Computed values

InGeS3, neutral V_In in a sheet, 30-atom simulation cell by LDA (remark: doubtful) => work function 5.38 eV